[DFT (PBEsol)] Pd3Sb (Pm-3m): elastic tensor component C44 = 50.94 GPa, Voigt-Reuss-Hill Poisson ratio ν_VRH = 0.381, longitudinal sound velocity vl (polycrystalline) = 4.538 km/s, transverse sound velocity vt of the polycrystalline aggregate = 1.987 km/s, θD from elastic constants = 265.9 K
[SevenNet-l3i5 (machine-learned potential)] ordered Mg0.5Cd0.5Zn2Rh4Ge (I4/mmm): elastic tensor component C44 = 70.06 GPa, Voigt-Reuss-Hill Poisson ratio ν_VRH = 0.396, longitudinal sound velocity vl (polycrystalline) = 4.809 km/s, transverse sound velocity vt of the polycrystalline aggregate = 1.996 km/s, θD from elastic constants = 276.6 K
[MACE-MPA-0 (machine-learned potential)] Hf3RhCo2Al3 (P-62m): elastic tensor component C44 = 93.21 GPa, Voigt-Reuss-Hill Poisson ratio ν_VRH = 0.349, longitudinal sound velocity vl (polycrystalline) = 4.866 km/s, transverse sound velocity vt of the polycrystalline aggregate = 2.344 km/s, θD from elastic constants = 311.1 K
[SevenNet-l3i5 (machine-learned potential)] RbYIn2I6 (R3) (remark: doubtful: it relaxed to a cell whose proportions differ from the given one's by over 8%): elastic tensor component C44 = 3.74 GPa, Voigt-Reuss-Hill Poisson ratio ν_VRH = 0.330, longitudinal sound velocity vl (polycrystalline) = 1.463 km/s, transverse sound velocity vt of the polycrystalline aggregate = 0.737 km/s, θD from elastic constants = 64.50 K
[DFT (PBEsol)] ordered Ga0.375Al0.625As0.375Sb0.625 (R3m): elastic tensor component C44 = 28.51 GPa, Voigt-Reuss-Hill Poisson ratio ν_VRH = 0.270, HV (empirical estimate) = 4.747 GPa, longitudinal sound velocity vl (polycrystalline) = 4.659 km/s, transverse sound velocity vt of the polycrystalline aggregate = 2.615 km/s, θD from elastic constants = 290.3 K
[SevenNet-0 (machine-learned potential)] MnPt6Zn (P4/mmm): elastic tensor component C44 = 54.44 GPa, Voigt-Reuss-Hill Poisson ratio ν_VRH = 0.409, longitudinal sound velocity vl (polycrystalline) = 3.918 km/s, transverse sound velocity vt of the polycrystalline aggregate = 1.540 km/s, θD from elastic constants = 209.3 K
[MACE-MPA-0 (machine-learned potential)] ScHgIn2 (P4/mmm): elastic tensor component C44 = 30.76 GPa, Voigt-Reuss-Hill Poisson ratio ν_VRH = 0.318, longitudinal sound velocity vl (polycrystalline) = 3.257 km/s, transverse sound velocity vt of the polycrystalline aggregate = 1.682 km/s, θD from elastic constants = 197.6 K
[PET-OMAD-S (machine-learned potential)] Ga3AlBSb5 (R3m): elastic tensor component C44 = 25.79 GPa, Voigt-Reuss-Hill Poisson ratio ν_VRH = 0.277, HV (empirical estimate) = 4.354 GPa, longitudinal sound velocity vl (polycrystalline) = 4.167 km/s, transverse sound velocity vt of the polycrystalline aggregate = 2.313 km/s, θD from elastic constants = 257.7 K
[DFT-LDA] SnGeSe2 (P4/mmm): elastic tensor component C44 = 26.46 GPa, Voigt-Reuss-Hill Poisson ratio ν_VRH = 0.225, longitudinal sound velocity vl (polycrystalline) = 4.409 km/s, transverse sound velocity vt of the polycrystalline aggregate = 2.626 km/s, θD from elastic constants = 302.4 K
[SevenNet-l3i5 (machine-learned potential)] CsSrCaO6Br (R3): elastic tensor component C44 = 24.35 GPa, Voigt-Reuss-Hill Poisson ratio ν_VRH = 0.319, longitudinal sound velocity vl (polycrystalline) = 4.570 km/s, transverse sound velocity vt of the polycrystalline aggregate = 2.358 km/s, θD from elastic constants = 306.1 K
[PET-MAD-S 1.6 (machine-learned potential)] AlB4P5 (R3m): elastic tensor component C44 = 92.06 GPa, Voigt-Reuss-Hill Poisson ratio ν_VRH = 0.197, HV (empirical estimate) = 16.18 GPa, longitudinal sound velocity vl (polycrystalline) = 9.977 km/s, transverse sound velocity vt of the polycrystalline aggregate = 6.132 km/s, θD from elastic constants = 854.2 K
[DFT (PBEsol)] BaMg2Ag3 (P4/mmm): elastic tensor component C44 = 27.10 GPa, Voigt-Reuss-Hill Poisson ratio ν_VRH = 0.321
[PET-OMat-S (machine-learned potential)] Co5Pt2Ni (R3m): elastic tensor component C44 = 80.94 GPa, Voigt-Reuss-Hill Poisson ratio ν_VRH = 0.292, longitudinal sound velocity vl (polycrystalline) = 5.241 km/s, transverse sound velocity vt of the polycrystalline aggregate = 2.839 km/s, θD from elastic constants = 407.9 K
[MACE-MPA-0 (machine-learned potential)] NdCu2BiO2Se2 (P4mm): elastic tensor component C44 = 20.44 GPa, Voigt-Reuss-Hill Poisson ratio ν_VRH = 0.334, longitudinal sound velocity vl (polycrystalline) = 3.865 km/s, transverse sound velocity vt of the polycrystalline aggregate = 1.931 km/s, θD from elastic constants = 246.7 K
[PET-OMat-S (machine-learned potential)] NaHg2AlS4 (I-42m): elastic tensor component C44 = 21.37 GPa, Voigt-Reuss-Hill Poisson ratio ν_VRH = 0.365, longitudinal sound velocity vl (polycrystalline) = 3.605 km/s, transverse sound velocity vt of the polycrystalline aggregate = 1.660 km/s, θD from elastic constants = 190.3 K
[PET-MAD-S 1.6 (machine-learned potential)] Au2SnP2 (P-3m1): elastic tensor component C44 = 55.47 GPa, Voigt-Reuss-Hill Poisson ratio ν_VRH = 0.372, longitudinal sound velocity vl (polycrystalline) = 3.439 km/s, transverse sound velocity vt of the polycrystalline aggregate = 1.554 km/s, θD from elastic constants = 193.6 K
[Stillinger-Weber (force field)] ordered Cd0.125Hg0.375Zn0.5S (P3m1): elastic tensor component C44 = 24.35 GPa, Voigt-Reuss-Hill Poisson ratio ν_VRH = 0.339, longitudinal sound velocity vl (polycrystalline) = 4.645 km/s, transverse sound velocity vt of the polycrystalline aggregate = 2.291 km/s, θD from elastic constants = 272.1 K
[MACE-MPA-0 (machine-learned potential)] Ni3Tl2SeS (R3m), on the lattice of Pd3Tl2SeS: elastic tensor component C44 = 13.48 GPa, Voigt-Reuss-Hill Poisson ratio ν_VRH = 0.270, longitudinal sound velocity vl (polycrystalline) = 1.897 km/s, transverse sound velocity vt of the polycrystalline aggregate = 1.066 km/s, θD from elastic constants = 126.5 K
[SevenNet-0 (machine-learned potential)] BaPdPO6 (P312): elastic tensor component C44 = 36.61 GPa, Voigt-Reuss-Hill Poisson ratio ν_VRH = 0.334, longitudinal sound velocity vl (polycrystalline) = 5.408 km/s, transverse sound velocity vt of the polycrystalline aggregate = 2.699 km/s, θD from elastic constants = 374.2 K
[PET-OMat-S (machine-learned potential)] LaCuCoP2 (I-4m2): elastic tensor component C44 = 60.16 GPa, Voigt-Reuss-Hill Poisson ratio ν_VRH = 0.281, longitudinal sound velocity vl (polycrystalline) = 4.726 km/s, transverse sound velocity vt of the polycrystalline aggregate = 2.610 km/s, θD from elastic constants = 342.2 K
[DFT (PBEsol)] L12 NbRu3 (Pm-3m): elastic tensor component C44 = 187.0 GPa, Voigt-Reuss-Hill Poisson ratio ν_VRH = 0.286, longitudinal sound velocity vl (polycrystalline) = 6.545 km/s, transverse sound velocity vt of the polycrystalline aggregate = 3.580 km/s, θD from elastic constants = 489.9 K
[EAM (force field)] Zr2PdAu3Al2 (P3m1): elastic tensor component C44 = 17.76 GPa, Voigt-Reuss-Hill Poisson ratio ν_VRH = 0.432, longitudinal sound velocity vl (polycrystalline) = 3.464 km/s, transverse sound velocity vt of the polycrystalline aggregate = 1.197 km/s, θD from elastic constants = 149.9 K
[PET-OMAD-S (machine-learned potential)] Ta7Au6 (R-3m): elastic tensor component C44 = 28.64 GPa, Voigt-Reuss-Hill Poisson ratio ν_VRH = 0.413, longitudinal sound velocity vl (polycrystalline) = 3.853 km/s, transverse sound velocity vt of the polycrystalline aggregate = 1.486 km/s, θD from elastic constants = 193.6 K
[SevenNet-0 (machine-learned potential)] Nb3Si4C7 (R3m): elastic tensor component C44 = 46.38 GPa, Voigt-Reuss-Hill Poisson ratio ν_VRH = 0.346, longitudinal sound velocity vl (polycrystalline) = 7.981 km/s, transverse sound velocity vt of the polycrystalline aggregate = 3.875 km/s, θD from elastic constants = 565.4 K
[PET-OMat-S (machine-learned potential)] Pt2Pd3Cu (P4/mmm): elastic tensor component C44 = 75.56 GPa, Voigt-Reuss-Hill Poisson ratio ν_VRH = 0.372, longitudinal sound velocity vl (polycrystalline) = 4.238 km/s, transverse sound velocity vt of the polycrystalline aggregate = 1.914 km/s, θD from elastic constants = 261.8 K
[PET-MAD-S 1.6 (machine-learned potential)] NaAuSe (P63/mmc): elastic tensor component C44 = 7.30 GPa, Voigt-Reuss-Hill Poisson ratio ν_VRH = 0.366, longitudinal sound velocity vl (polycrystalline) = 2.816 km/s, transverse sound velocity vt of the polycrystalline aggregate = 1.295 km/s, θD from elastic constants = 152.7 K
[N12] ordered HgS0.75Se0.25 (P-4m2): elastic tensor component C44 = 24.42 GPa, Voigt-Reuss-Hill Poisson ratio ν_VRH = 0.360, longitudinal sound velocity vl (polycrystalline) = 3.135 km/s, transverse sound velocity vt of the polycrystalline aggregate = 1.465 km/s, θD from elastic constants = 164.3 K
[PET-OMat-S (machine-learned potential)] CoIr2In3 (P-3m1): elastic tensor component C44 = 31.80 GPa, Voigt-Reuss-Hill Poisson ratio ν_VRH = 0.391, longitudinal sound velocity vl (polycrystalline) = 3.914 km/s, transverse sound velocity vt of the polycrystalline aggregate = 1.658 km/s, θD from elastic constants = 218.2 K
[PET-OMat-S (machine-learned potential)] MnCo2Ni9 (P4/mmm): elastic tensor component C44 = 130.2 GPa, Voigt-Reuss-Hill Poisson ratio ν_VRH = 0.285, longitudinal sound velocity vl (polycrystalline) = 5.896 km/s, transverse sound velocity vt of the polycrystalline aggregate = 3.231 km/s, θD from elastic constants = 482.6 K
[EAM (force field)] Ni5Pt3 (I-4m2): elastic tensor component C44 = 88.32 GPa, Voigt-Reuss-Hill Poisson ratio ν_VRH = 0.368, longitudinal sound velocity vl (polycrystalline) = 4.337 km/s, transverse sound velocity vt of the polycrystalline aggregate = 1.983 km/s, θD from elastic constants = 290.5 K
[MACE-MPA-0 (machine-learned potential)] EuNiGa6 (P4/mmm): elastic tensor component C44 = 34.79 GPa, Voigt-Reuss-Hill Poisson ratio ν_VRH = 0.269, longitudinal sound velocity vl (polycrystalline) = 3.958 km/s, transverse sound velocity vt of the polycrystalline aggregate = 2.226 km/s, θD from elastic constants = 278.0 K
[PET-OMAD-S (machine-learned potential)] Mg3Cd2ZnTe6 (P-4m2): elastic tensor component C44 = 17.17 GPa, Voigt-Reuss-Hill Poisson ratio ν_VRH = 0.349, longitudinal sound velocity vl (polycrystalline) = 3.413 km/s, transverse sound velocity vt of the polycrystalline aggregate = 1.645 km/s, θD from elastic constants = 172.2 K